Calculated properties

(110) orthorhombic Cu2HgGeSe2Te2 surface in #42, 6.0 Å thick layer by DFT (PBEsol) => ionization energy 5.09 eV
(001) cubic CrSbSe surface in #198, 6.3 Å thick layer by DFT (r2SCAN) => ionization energy 4.90 eV
(110) zircon-type HfSiO4 surface, 7.0 Å thick layer by DFT (PBEsol) => ionization energy 7.87 eV
(101) tetragonal Cu2CoBr4 surface in #121, 14.8 Å thick layer by r²SCAN+rVV10 => ionization energy 5.72 eV